Calculated properties

Cu₃Se₂Tl in C2/m by r2SCAN50 → calculated Eg^dir 3.522 eV
BiGeS₄Sb, two-dimensional crystal by rev-vdW-DF2 → calculated Eg^dir 0.806 eV